SCAN predicts that Au₃TaS₂Te₂ [Cmm2] (-0.8% equibiaxial strain in (010)) has a calculated band gap of 0.8 eV. DFT-PBEsol gives Ru₂Pt [Immm] a calculated band gap of 0.0 eV. PBE0@PBE predicts that Li16Sb2N8O [R-3] (at 9 GPa) has a calculated band gap of 4.7 eV. DFT-PBEsol gives HfZr₃C₄ [C2/m] (+1.5% equibiaxial strain in (010)) a calculated band gap of 0.0 eV. rev-vdW-DF2 gives W₃MoS₄Se₄ [Pmm2] (at p = 2 GPa) a calculated band gap of 0.7 eV. DFT (LDA) gives GeSiO4 [Cmmm] (+3% uniaxial strain along [010]) a calculated band gap of 2.6 eV. revTPSS gives Zr3AlN [Cmcm] a calculated band gap of 0.0 eV. DFT-PBEsol gives HfZr₂TiO₈ [Cmm2] (-4.5% equibiaxial strain in (001), other strain components zero) a calculated band gap of 3.0 eV.